When CaO (Fm-3m) is measured, the mean surface energy is 1.31 J/m² (296 K, total surface energy, heat of solution). According to MACE-MPA-0 (machine-learned potential), the (110) surface of lime (CaO) (5.1 Å film) has a surface formation energy of 1.56 J/m². At the PET-OMAD-S (machine-learned potential) level, Sn2GeSi in C2/m (remark: without LO-TO splitting) shows an ω_max(Γ) of 382 1/cm.